With MACE-MPA-0+D3(BJ) (machine-learned potential), we obtain for Cs3RbAs4H4 [P1] (at 1 GPa) a cell volume per atom of 24.5 A^3/atom.
Calculations on InGa3P3Sb [P3m1] with DFT (PBEsol) yield a stiffness matrix element C44 of 30.61 GPa, a Poisson's ratio (Voigt–Reuss–Hill average) of 0.273, a Vickers hardness HV from an empirical formula of 5.416 GPa, a longitudinal wave speed cL in a polycrystal of 4.906 km/s, a transverse sound velocity vt of the polycrystalline aggregate of 2.742 km/s and a Debye temperature from elastic constants of 317.6 K.